According to r2SCAN, HfTiO4 (P21/m) has a mean distance between the titanium site and the 7 closest atoms of 2.074 Å.